CrN4Ti3 [Pm-3m]
functional: BEEF-vdW
remark: doubtful: the cell and its end members may not have kept one structure
ΔE_mix vs. Fm-3m TiN and Fm-3m CrN: -25.25 meV atom⁻¹